Computed values

Calculations on CuAg2AsS4 in #121 with LDA (remark: without LO-TO splitting) yield a highest Γ-point phonon frequency of 333 cm⁻¹.
With SevenNet-0 (machine-learned potential), we obtain for Au5Sc in #216 (remark: without LO-TO splitting) a highest Γ-point phonon frequency of 236 cm⁻¹.
With PET-MAD-S 1.6+D3(BJ) (machine-learned potential), we obtain for ScTaO4 in P21/c (remark: without LO-TO splitting) a highest Γ-point phonon frequency of 839 cm⁻¹.
With PET-MAD-S 1.6 (machine-learned potential), we obtain for BaZnOPo in P63mc (remark: without LO-TO splitting) a highest Γ-point phonon frequency of 562 cm⁻¹.
With PET-MAD-S 1.6 (machine-learned potential), we obtain for Cu3YGe in #99 (remark: without LO-TO splitting) a highest Γ-point phonon frequency of 257 cm⁻¹.
Calculations on GeSi2 in #74 (ε_[010] = -0.5%, uniaxial) with r2SCAN (remark: without LO-TO splitting) yield a highest Γ-point phonon frequency of 506 cm⁻¹.
With r2SCAN, we obtain for Cd2CaRb2Te4 in #12 (remark: without LO-TO splitting) a highest Γ-point phonon frequency of 193 cm⁻¹.
Calculations on Al4CuIr3 in #123 with optPBE-vdW (remark: without LO-TO splitting) yield a highest Γ-point phonon frequency of 413 cm⁻¹.
With PET-MAD-S 1.6 (machine-learned potential), we obtain for Ag2ScInBr6 in R3 (remark: without LO-TO splitting) a highest Γ-point phonon frequency of 226 cm⁻¹.
With PBEsol, we obtain for Ni2ZnCa2 in #71 (remark: without LO-TO splitting) a highest Γ-point phonon frequency of 222 cm⁻¹.
Calculations on NiAs-type ScTe (ε_[1-100] = +2%, uniaxial) with PET-MAD-S 1.6 (machine-learned potential) (remark: without LO-TO splitting) yield a highest Γ-point phonon frequency of 210 cm⁻¹.
With HSE06, we obtain for Pt2Mo-type Ni2V (-2.4% (001) biaxial strain) (remark: without LO-TO splitting) a highest Γ-point phonon frequency of 302 cm⁻¹.